DFT results

Task: estimate the r²SCAN result for the SiTe (010) surface (Cmc21) (remark: on (010), next to Te).
Answer: r2SCAN energy of CH4 fragments coadsorbed on neighboring sites 2.68 eV

Q: What does r²SCAN give for HeTi36 (P-6m2) (treated as non-magnetic)?
A: The density is 4.55 g cm⁻³, the cohesive energy per atom is 4.47 eV/atom and the electronic density of states at the Fermi level N(EF) is 0.824 per eV per atom.

Q: What does r²SCAN give for the Ba2Pd7 (10-11) surface (R-3m)?
A: The surface energy γ is 1.08 J m-2.

Task: estimate the r²SCAN result for K2BaBi3O9 (P-3m1).
Answer: bulk elastic modulus 121 GPa

Task: estimate the HSE06, as a correction to r2SCAN+rVV10 result for the Ca2GeO4 (100) surface (Fd-3m) (atoms: as cut).
Answer: ionization potential from the HSE06 hybrid functional 6.77 eV and electron affinity χ calculated with HSE06 2.57 eV

In the lab, GaS (P63/mmc) shows a formation enthalpy of -209.3 kJ/mol (298 K).
Task: estimate the HSE06+D3 result for GaS (R3m).
Answer: E_form -0.77 eV/atom

Q: What does r²SCAN give for Dy3Sc2Te7 (C2/m)?
A: The E_form is -1.54 eV/atom.

Task: estimate the HSE06 result for Sr3Y2Ge3O12 garnet.
Answer: calculated E_gap 5.05 eV

Q: What does r²SCAN give for the (001) surface of Sr2Rh2Cu (Immm)?
A: The vacuum work function is 1.95 eV.

Task: estimate the r2SCAN+rVV10 result for the NiAs-type NbS (10-12) surface (P63/mmc).
Answer: vacuum work function 3.69 eV

Task: estimate the r2SCAN+rVV10 result for VSeS (R3m).
Answer: energy barrier for interlayer sliding 2.00 meV/Å^2 and interlayer slip barrier (harder-to-shear interface if there are two) 2.00 meV/Å^2

Q: What does HSE06 give for Ag2HgSiSe4 (I-4)?
A: The calculated smallest valence-to-conduction band separation at the same k-point is 1.41 eV.

Q: What does QSGW with the vertex give for MgHgZn2Se4 (I-42m)?
A: The Eg (QSGW with vertex corrections) is 2.53 eV and the minimum direct band gap from QSGW with vertex corrections is 2.53 eV.

Task: estimate the r²SCAN result for CuHf3N2 (P63/mmc).
Answer: calculated E_gap 0.00 eV

Task: estimate the r²SCAN result for Pd3InC (Pm-3m).
Answer: E_form 0.00 eV/atom

Q: What does r2SCAN+rVV10 give for PdSeO3 (C2/m)?
A: The modulus of rigidity (G) is 19 GPa and the Young's modulus of elasticity is 48 GPa.

Task: estimate the HSE06 result for NaCa3VN4 (P-1).
Answer: calculated E_gap 2.88 eV

Task: estimate the the study of doping limits (r2SCAN, against HSE06's band edges) result for beta-Sr2SiO4 (P21/c).
Answer: n-type doping limit below the conduction band minimum 0.87 eV and p-type pinning energy relative to the VBM 0.88 eV

Q: What does r²SCAN give for the (11-2) surface of Pd7Ga3 (C2/m)?
A: The r2SCAN E_ads(H2S, molecular) is -0.76 eV.

Task: estimate the r2SCAN+rVV10 result for RhTe (P63/mmc) (remark: with most of the surface rearranged).
Answer: area fraction of {0001} facets in the Wulff shape 0.0 %

Task: estimate the r²SCAN result for YbAlO3 perovskite.
Answer: E_form -3.40 eV/atom

Q: What does r2SCAN+rVV10 give for a neutral Se vacancy in HfTeSe (P3m1)?
A: The change in total cell magnetization due to one vacancy is 0.00 Bohr magnetons.

Q: What does r2SCAN+rVV10 give for Sn3Te4 (R-3m)?
A: The E_form is -0.25 eV/atom.

Task: estimate the HSE06 result for Ag7CuTa4Nb4O24 (I4mm).
Answer: E_form -2.00 eV/atom